Cu4PtAl5 (P4/mmm); DFT-PBEsol (remark: without LO-TO splitting); highest Γ-point phonon frequency: 353 1/cm
PtW (No. 51); PET-OMAD-S (machine-learned potential) (remark: without LO-TO splitting); highest Γ-point phonon frequency: 177 1/cm
AsIn3NP (No. 44); PET-OMAD-S (machine-learned potential) (remark: without LO-TO splitting); highest Γ-point phonon frequency: 398 1/cm
ordered Si0.5Sn0.5 (No. 45); DFT-PBEsol (remark: without LO-TO splitting); highest Γ-point phonon frequency: 412 1/cm
P2ScZr (No. 166); DFT-HSE06 (remark: without LO-TO splitting); highest Γ-point phonon frequency: 362 1/cm
Br6CaLaNa (No. 143), on the lattice of NaSrLaBr6; DFT-HSE06 (remark: without LO-TO splitting); highest Γ-point phonon frequency: 140 1/cm
trigonal AgC2N3 (No. 152); DFT-PBEsol (remark: without LO-TO splitting); highest Γ-point phonon frequency: 2376 1/cm
HNTi (No. 216); HSE03 (remark: without LO-TO splitting); highest Γ-point phonon frequency: 1154 1/cm